Computed values

Within RPBE, silicon carbide [F-43m] (under [100] uniaxial compressive stress) is found to have a true compressive stress at 12% compression of 29.3 GPa, a true compressive stress at 14% compression of 32.6 GPa, a true compressive stress at 16% compression of 35.5 GPa, a true compressive stress at 18% compression of 38.4 GPa, a true compressive stress at 20% compression of 41.1 GPa and a true compressive stress at 22% compression of 43.6 GPa.